Task: estimate the r2SCAN+rVV10 result for NaGa(SO₄)₂ in C2/m, No. 12.
Answer: atomic volume 12 Å^3/atom

Q: What does HSE06 hybrid DFT give for PbTi₂O₆ in C2/m, No. 12?
A: The calculated smallest direct gap is 2.54 eV.